DFT results

At the HSE06 level, Na2SrI4 (space group Cmmm, #65) shows a calculated smallest valence-to-conduction band separation at the same k-point of 4.73 eV and a calculated band gap including spin-orbit coupling of 4.39 eV.